Computed values

Al7BN8 in Cm, Ir on Al's site, an ordered alloy, on the 4b site with 4 N neighbours at a mean 1.90 Å by G₀W₀@r2SCAN + r2SCAN relaxation energies (remark: spin-orbit coupling matters here, and is left out; less sure for a partly filled d or f shell; an unsure finite-size correction; the host's gap may be too narrow; not converged with the cell's size; not checked against measurements) -> transition level above valence band (+3/+2) 0.60 eV, transition level above valence band (-3/-4) 4.82 eV
diamond cubic Si in Fd-3m, Ga on Si's site next to interstitial Ni, net spin 1 μB at charge 0 and 0 μB at charge -1 by HSE -> transition level above valence band (0/-1) 0.69 eV, transition level below conduction band (0/-1) 0.45 eV
cubic BAs in #216, boron-site potassium (KB) by HSE (remark: not converged with the cell's size) -> transition level above valence band (+1/0) 0.36 eV, transition level below conduction band (+1/0) 1.46 eV, transition level above valence band (0/-1) 0.94 eV, transition level below conduction band (0/-1) 0.89 eV, transition level above valence band (-1/-2) 1.44 eV, transition level below conduction band (-1/-2) 0.39 eV
monoclinic InGaZnO4 in #10, missing gallium atom next to indium-site tungsten (VGa–WIn), ordered-cation cell, In site, coordination number 6 (O), d_avg = 2.19 Å, M = 1 μB (q = +1), M = 0 μB (q = 0), metastable at q = +1 by r²SCAN (remark: the same atoms are lower as another defect; this method missed its lab check) -> transition level above valence band (+1/0) 0.28 eV, transition level below conduction band (+1/0) 1.51 eV
cubic Mg3CdTe4 in #215, phosphorus in an interstitial position (P_i), alloy with an ordered atomic arrangement by r2SCAN+rVV10 with HSE06 band edges + a polaron self-interaction correction (remark: a lower state may be missing; spin-orbit coupling matters here, and is left out; a charge may not be stable; the host's gap may be too narrow) -> transition level above valence band (0/-1) 1.55 eV, transition level below conduction band (0/-1) 1.20 eV
cubic Al4Sb3As in #215, aluminum-site platinum (PtAl), alloy with an ordered atomic arrangement by HSE (remark: spin-orbit coupling matters here, and is left out; less sure for a partly filled d or f shell) -> transition level above valence band (+1/0) 0.35 eV, transition level below conduction band (+1/0) 1.07 eV, transition level above valence band (0/-1) 0.74 eV, transition level below conduction band (0/-1) 0.69 eV
baddeleyite-type HfO2, hafnium-site tin next to oxygen-site carbon (SnHf–CO), O site with Hf coordination number 4 and average bond distance 2.20 Å, supercell moment 2 μB for charge 0, 1 μB for charge -1, metastable atomic arrangement for charge 0 by DD-r2SCAN (remark: one charge is never the lowest (negative U)) -> transition level above valence band (0/-1) 3.12 eV, transition level below conduction band (0/-1) 3.46 eV
monoclinic ZrO2 in #14, zirconium self-interstitial (Zr_i), overall spin moment 0 μB when the defect charge is +2, 1 μB when it is +1 by HSE -> transition level above valence band (+2/+1) 4.02 eV, transition level below conduction band (+2/+1) 1.27 eV